Simulation summary

Task: estimate the r2SCAN meta-GGA result for triclinic W2Si3O12 (P1).
Answer: modulus of rigidity 41 GPa and Young's modulus 84 GPa

Q: What does r²SCAN+rVV10 give for orthorhombic Cd9Ga4Te11 (Pmm2)?
A: The modulus of rigidity is 16 GPa and the Young's modulus is 42 GPa.

Task: estimate the r²SCAN+U result for Gd2Mo2O7 (I41/a).
Answer: modulus of rigidity 90 GPa and Young's modulus 234 GPa

Q: What does DFT (PBEsol) give for Cs2LiCu5Se6 (P42/nnm)?
A: The modulus of rigidity is 14 GPa and the Young's modulus is 40 GPa.

Task: estimate the r²SCAN+U result for triclinic Ca3Mn2W2O12 (P1).
Answer: modulus of rigidity 79 GPa and Young's modulus 199 GPa

Task: estimate the r2SCAN meta-GGA result for Sr18NiTi8O36 (C2/m).
Answer: modulus of rigidity 81 GPa and Young's modulus 204 GPa

Task: estimate the r2SCAN meta-GGA result for tetragonal Y5Cd2Bi (I4/mcm).
Answer: modulus of rigidity 32 GPa and Young's modulus 82 GPa

Task: estimate the r2SCAN meta-GGA result for monoclinic NdSBr (P2_1/c).
Answer: modulus of rigidity 21 GPa and Young's modulus 54 GPa

Task: estimate the r²SCAN+rVV10 result for triclinic Mg2Zn5Al2(Br2Cl)2(OH)14F4 (P-1).
Answer: modulus of rigidity 14 GPa and Young's modulus 36 GPa

Q: What does r²SCAN+rVV10 give for orthorhombic GeSiO4 (Cmmm)?
A: The modulus of rigidity is 184 GPa and the Young's modulus is 456 GPa.

Q: What does r²SCAN+D4 give for rhombohedral Ge2Si3As (R-3m)?
A: The modulus of rigidity is 39 GPa and the Young's modulus is 94 GPa.

Task: estimate the r²SCAN+rVV10 result for TlNbI4Br2 (P1).
Answer: modulus of rigidity 3.9 GPa and Young's modulus 10.5 GPa

Q: What does r2SCAN meta-GGA give for KPtBi (P21/m)?
A: The modulus of rigidity is 12 GPa and the Young's modulus is 32 GPa.

Q: What does r²SCAN+rVV10 give for monoclinic Cs2In2TeS3 (Cm)?
A: The modulus of rigidity is 6 GPa and the Young's modulus is 17 GPa.

Q: What does r²SCAN+U give for rhombohedral Cu4Hf3O8 (R-3m)?
A: The modulus of rigidity is 41 GPa and the Young's modulus is 111 GPa.

Q: What does r2SCAN meta-GGA give for rhombohedral Cs2NaCoPd3Te6 (R-3m)?
A: The modulus of rigidity is 16 GPa and the Young's modulus is 41 GPa.